HSE06 on r2SCAN geometries run on am-InGaZnO₄, In atom (bonded to 5 O; to 4 O without the defect; 2.40 Å from the defect) at interstitial H (charge +1; as a hydroxyl; nearest metals In at 2.4 Å, In at 2.7 Å, Zn at 2.8 Å, Ga at 2.8 Å and In at 2.9 Å) (remark: such values missed their lab check, which had only other elements; a learned potential made the glass) finished: ¹¹⁵In nuclear quadrupole coupling constant (C_Q) = -198 MHz